crystal  space group  system  theory  work function Φ [eV]  lab value
β-V3S  -  (110) surface plane  r2SCAN meta-GGA  3.3  -
Ti2NbSi  P42/n  (210) surface  r2SCAN meta-GGA  4.1  -
Rb2Au5In3  Ibam  (101) surface  r2SCAN meta-GGA  3.3  -
ScNi2  Fd-3m  (210) surface, no spin  r2SCAN meta-GGA  3.8  -
TiPdSi  Pnma, #62  (210) surface plane  r2SCAN meta-GGA  4.6  -
GeIrO4  Cmmm  (100) surface  r2SCAN meta-GGA  6.1  -
Co2GeP  P21/c, #14  (101) surface plane, no spin  r2SCAN meta-GGA  5.0  -
CaAs3  P-1  (01-1) surface  r2SCAN+rVV10  4.7  -
ScIn  P4/mmm  (101) surface  r2SCAN meta-GGA  4.0  -
Ta2Cr2C3  R-3m, #166  (0001) surface plane  r2SCAN meta-GGA  4.1  -
TiGeSi  C2/c, #15  (130) surface plane  r2SCAN meta-GGA  4.2  -
CaFeC  P4/nmm, #129  (001) surface plane  r2SCAN+rVV10  3.7  -
Pb8Te  I4/mmm, #139  (310) surface plane  r2SCAN meta-GGA  4.0  -
ZrNiZn4  Pmma, #51  (201) surface plane, no spin  r2SCAN meta-GGA  4.2  -
FeCo3Al2  P-3m1, #164  (10-10) surface plane  r2SCAN meta-GGA  4.5  -
omega-phase Zr  -  (10-12) surface plane  r2SCAN meta-GGA  3.5  Zr (P63/mmc): work function = 4.05 eV (thermionic)